{"formula": "amorphous InGaZnO4 (cooled at 3 K/ps)", "case": "13 O atoms (those within 4 Å of the defect) at interstitial H (charge -1; as H on metal; nearest metals In at 1.8 Å, Ga at 2.1 Å, Ga at 2.6 Å, Ga at 2.8 Å and Ga at 2.8 Å)", "xc": "r2SCAN meta-GGA", "remark": "not checked against measurements; a learned potential made the glass; usually not the lowest form at this charge; includes a lasting rearrangement of the glass; without the cell's charged background, about 0.2 eV higher per unit of positive charge", "initial-state ⟨EB(defect) − EB(no defect)⟩ for the O 1s level of the same atoms [eV]": -0.13}